First-principles data

Q: What does r²SCAN give for the (100) surface of Sn6SiO8 (F-43m) (ending in 2 O over 4 Sn, from the bulk band edges)?
A: The E<sub>vac</sub> − E<sub>VBM</sub> is 5.94 eV.

Q: What does HSE06 give for the (110) surface of orthorhombic BiNbO<sub>4</sub> (bismuth orthoniobate) (#36) (O-terminated, with Bi, O and O beneath, from the bulk band edges)?
A: The E<sub>vac</sub> − E<sub>VBM</sub> is 7.15 eV.

Q: What does HSE06 give for the (100) surface of cubic zinc dioxide (O-terminated, with Zn beneath, from the bulk band edges)?
A: The E<sub>vac</sub> − E<sub>VBM</sub> is 6.51 eV.

Q: What does HSE06 give for the (010) surface of SrZrSi2O7 (P21/c) (ending in SrZr over O, from the bulk band edges)?
A: The E<sub>vac</sub> − E<sub>VBM</sub> is 6.23 eV.

Q: What does r²SCAN give for the (100) surface of tetragonal Sr<sub>3</sub>Ti<sub>2</sub>O<sub>5</sub>F<sub>4</sub> (#139) (Sr<sub>3</sub>Ti<sub>2</sub>O<sub>5</sub>F<sub>4</sub>-terminated, with Sr<sub>3</sub>Ti<sub>2</sub>O<sub>5</sub>F<sub>4</sub> beneath, from the bulk band edges)?
A: The E<sub>vac</sub> − E<sub>VBM</sub> is 5.34 eV.

Task: estimate the HSE06 result for the (100) surface of orthorhombic Mg<sub>2</sub>CdTeSe<sub>2</sub> (#36) (CdTe-terminated, with MgSe beneath, from the bulk band edges).
Answer: E<sub>vac</sub> − E<sub>VBM</sub> 6.55 eV

Q: What does HSE06 give for the (001) surface of tetragonal MgTiN<sub>2</sub> (#141) (N-terminated, with MgTi beneath, from the bulk band edges)?
A: The E<sub>vac</sub> − E<sub>VBM</sub> is 4.82 eV.

Task: estimate the HSE06 result for the (101) surface of Ba2Mn2OSe2F2 (I4/mmm) (ending in Ba over F, from the bulk band edges).
Answer: E<sub>vac</sub> − E<sub>VBM</sub> 3.24 eV

Task: estimate the r²SCAN+rVV10 result for the (100) surface of Rb5GeP3 (Pnma) (ending in Rb over Rb and P, from the bulk band edges).
Answer: E<sub>vac</sub> − E<sub>VBM</sub> 2.46 eV

Task: estimate the HSE06 result for the (110) surface of X2-yttrium oxyorthosilicate (#15) (SiO<sub>2</sub>-terminated, with O beneath, from the bulk band edges).
Answer: E<sub>vac</sub> − E<sub>VBM</sub> 7.76 eV

Task: estimate the r²SCAN+rVV10 result for the (-111) surface of triclinic C<sub>26</sub>H<sub>36</sub>Cd<sub>2</sub>N<sub>2</sub>S<sub>6</sub> (#2) (terminated by H (out of HS), with H, C (out of CH), half a plane of H, H (out of CH), H<sub>2</sub>S, C, S (out of HS) and CdNH<sub>2</sub> beneath, from the bulk band edges).
Answer: E<sub>vac</sub> − E<sub>VBM</sub> 4.81 eV

Q: What does r²SCAN+rVV10 give for the (0001) surface of SnGeTe2 (R-3m) (ending in half a plane of Sn over Te, from the bulk band edges)?
A: The E<sub>vac</sub> − E<sub>VBM</sub> is 3.99 eV.